Computed values

When Rb2AgBrF8 [Immm] is calculated with HSE06 under pressure (with r2SCAN's cells and pressures), the least direct HSE06 gap's slope with the logarithm of the volume is 0.19 eV. We ran HSE06 under pressure (with r2SCAN+rVV10's cells and pressures) on Cs2PtI2Cl4 [I4/mmm] and found that its least direct HSE06 gap's slope with the logarithm of the volume is 3.53 eV. When Cs5AgAs2 [R-3m] is calculated with HSE06 under pressure (with r2SCAN+rVV10's cells and pressures), the least direct HSE06 gap's slope with the logarithm of the volume is -0.39 eV. When RbNaSn2O3 [R32] is calculated with HSE06 under pressure (with r2SCAN's cells and pressures), the least direct HSE06 gap's slope with the logarithm of the volume is 2.81 eV.